First-principles data

1. a Si dangling bond (backed by two O and one Si) with added Cl near the interface of SiO2 on Si(110), 1.4 Å into the amorphous SiO2 from interface 1: HISS (remark: one site in one model; shallow levels aren't counted; a lower structure may be missing) q for all EF within the Si band gap 0.00 e